Simulation summary

[r2SCAN+rVV10] NiCO₃·5H₂O (P1, #1): shear modulus = 16 GPa, Young's modulus of elasticity = 42 GPa
[r2SCAN+U] Li₂NiFe₂O₅ (lithium nickel iron oxide) (P1̄, #2): shear modulus = 89 GPa, Young's modulus of elasticity = 223 GPa
[r2SCAN meta-GGA] intermetallic BaCdInBi₂ (R3̄m, #166): shear modulus = 16 GPa, Young's modulus of elasticity = 42 GPa
[r2SCAN meta-GGA] MgSiF₆ (P3̄1c, #163): shear modulus = 53 GPa, Young's modulus of elasticity = 129 GPa
[r2SCAN meta-GGA] ordered Mg₀.₁₂₅Zn₀.₈₇₅Se (F4̄3m, #216): shear modulus = 28 GPa, Young's modulus of elasticity = 72 GPa
[r2SCAN+rVV10] CsAgMoS₄ (cesium silver molybdenum sulfide) (P2, #3): shear modulus = 9 GPa, Young's modulus of elasticity = 23 GPa
[r2SCAN meta-GGA] KBe₄P₃ (potassium beryllium phosphide) (P4̄3m, #215): shear modulus = 24 GPa, Young's modulus of elasticity = 63 GPa
[DFT (PBEsol)] LaYFe₂Rh₂GeSi₃ (P4mm, #99): shear modulus = 87 GPa, Young's modulus of elasticity = 217 GPa
[r2SCAN meta-GGA] Ti₅Fe₃C (titanium iron carbide) (P4/mmm, #123): shear modulus = 91 GPa, Young's modulus of elasticity = 222 GPa
[DFT (PBEsol)] TcCo2Zn (I4/mmm): shear modulus = 87 GPa, Young's modulus of elasticity = 233 GPa
[r2SCAN meta-GGA] V₃ZnN (vanadium zinc nitride) (R3̄m, #166): shear modulus = 86 GPa, Young's modulus of elasticity = 220 GPa
[r2SCAN+rVV10] Cs₈VAs₁₄O₃F (P1, #1): shear modulus = 4 GPa, Young's modulus of elasticity = 11 GPa
[r2SCAN meta-GGA] calcio-olivine (Ca₂SiO₄): shear modulus = 53 GPa, Young's modulus of elasticity = 135 GPa; vs experimental value: Ca2SiO4 (phase not stated): Young's modulus 140 GPa
[r2SCAN+U] Fe₂W₂O₉ (iron tungsten oxide) (R3̄c, #167): shear modulus = 108 GPa, Young's modulus of elasticity = 272 GPa
[r2SCAN meta-GGA] B2 VRu (Pm3̄m, #221): shear modulus = 101 GPa, Young's modulus of elasticity = 266 GPa
[DFT (PBEsol)] intermetallic Ti₃OsIr (I4mm, #107): shear modulus = 107 GPa, Young's modulus of elasticity = 275 GPa
[r2SCAN meta-GGA] CoSi (Pnma): shear modulus = 135 GPa, Young's modulus of elasticity = 329 GPa
[r2SCAN meta-GGA] NaGdCr4S8 (Pmn21): shear modulus = 50 GPa, Young's modulus of elasticity = 126 GPa
[r2SCAN meta-GGA] Na₄Mn₂Sc₃RhS₁₀ (P3m1, #156): shear modulus = 32 GPa, Young's modulus of elasticity = 83 GPa
[r2SCAN+rVV10] Cs₈AuTl₃In₅Ga₃ (R3c, #161): shear modulus = 8 GPa, Young's modulus of elasticity = 21 GPa
[r2SCAN+U] AgNiF₃ (silver nickel fluoride) (Pnma, #62): shear modulus = 26 GPa, Young's modulus of elasticity = 73 GPa
[r2SCAN meta-GGA] intermetallic Fe₃CoAl₄ (Cmmm, #65): shear modulus = 97 GPa, Young's modulus of elasticity = 239 GPa
[r2SCAN meta-GGA] chalcopyrite-type BeSiP₂: shear modulus = 76 GPa, Young's modulus of elasticity = 183 GPa
[r2SCAN meta-GGA] TiWC₂ (titanium tungsten carbide) (P6₃/mmc, #194): shear modulus = 232.7 GPa, Young's modulus of elasticity = 566 GPa
[r2SCAN meta-GGA] Ca₂CrMn₂P₂O₂ (I4/mmm, #139): shear modulus = 65 GPa, Young's modulus of elasticity = 151 GPa
[r2SCAN meta-GGA] Al₂W₃N₆ (aluminum tungsten nitride) (P6₃22, #182): shear modulus = 219 GPa, Young's modulus of elasticity = 529 GPa
[r2SCAN+rVV10] Mn2SiTe4 (Pnma): shear modulus = 21 GPa, Young's modulus of elasticity = 54 GPa
[r2SCAN meta-GGA] ZrBe₂C₂ (zirconium beryllium carbide) (P3̄m1, #164): shear modulus = 201 GPa, Young's modulus of elasticity = 460 GPa
[r2SCAN+rVV10] Ag₂₃Cd₁₅Zn₆S₉ (silver cadmium zinc sulfide) (P4̄m2, #115): shear modulus = 28 GPa, Young's modulus of elasticity = 75 GPa
[r2SCAN+U] Co₄Fe₈V₃O₁₈(PO₄)₃ (C2, #5): shear modulus = 58 GPa, Young's modulus of elasticity = 153 GPa
[r2SCAN meta-GGA] ScFeGe (scandium iron germanide) (P6̄2m, #189): shear modulus = 74 GPa, Young's modulus of elasticity = 181 GPa
[r2SCAN meta-GGA] FeAsTe (P21212): shear modulus = 98 GPa, Young's modulus of elasticity = 230 GPa